DFT results

Crystal; Symmetry; System; Functional; Remark; Electron affinity (EA) [eV]; measured
rock salt BaS; Fm-3m; (001) face, 12.9 Å thick; DFT-PBE; -; 2.1; BaS (cubic, Fm-3m): electron affinity 0.84 eV (800 K)
Ruddlesden-Popper Ba2SnO4; I4/mmm; (001) surface, 13.3 Å film; DFT-PBEsol; -; 1.3; -
ZrO2; P42/nmc; (100) surface, 10.8 Å film; DFT-PBE; doubtful: the cells may differ in a second way, such as a distortion that only some of them made, so their differences needn't come from the stated change; 2.5; ZrO2 (phase not stated): electron affinity 2.07 eV
CuPt-ordered InGaSb2; -; (11-20) face, 9.1 Å thick; DFT-PBE; -; 4.0; -
LiF; -; (001)-cut slab, approximately 10 Å thick; DFT-PBEsol; -; 0.7; -
chalcopyrite ZnSiAs2; I-42d; (110) face, 5.9 Å thick; HSE03; -; 5.1; -
hexagonal La2O2S; -; (11-20) face, 10.2 Å thick; PBE0@PBE; -; 0.9; -
ZnGaPS; R3m; (11-20) face, 7.6 Å thick; HSE06@PBE; -; 3.4; -
Ga3AlP2As2; Cm; (010) face, 5.9 Å thick; HSE06@PBE; -; 4.8; -
wurtzite MgTe; -; (11-20) face, 11.4 Å thick; r²SCAN+rVV10; -; 2.9; -
LaSi2NbO8; I-4m2; (100) face, 6.9 Å thick; HSE06@PBE; -; 3.8; -
ScAlO3; R3c; (11-20) face, 10.1 Å thick; DFT (LDA); -; 3.2; -
wulfenite (PbMoO4); I41/a; (001) surface, 12.3 Å film; DFT-PBE; -; 4.4; -
Sc2O3; P-3m1; (11-20) face, 10.1 Å thick; DFT-PBEsol; -; 1.8; -
β-BeO; -; (001) face, 12.1 Å thick; RPBE+D3; -; 0.5; BeO (P63mc): electron affinity 1.5 eV
Zn2PBr; R3m; sheet, 3 layers; PBE+D2; doubtful; 4.1; -